Computed values

At the DFT (r2SCAN) level, VCuBe4 in R-3m shows a mass density of 4.49 g/cm³, a cohesive energy Ec of 4.13 eV per atom and an electronic density of states at the Fermi level N(EF) of 0.25 per eV per atom.
At the DFT (r2SCAN) level, Li₄RhH₄ in I4/m shows a magnetization M of 0.00 μB/atom.
At the r2SCAN with the coupling to phonons level, La₂Pt in Pnma shows a γ (r2SCAN) of 13.38 mJ/(mol K²).
At the DFT-PBEsol level, Ta₂ReOs in Fm3̄m shows a ΔEf of -0.33 eV per atom.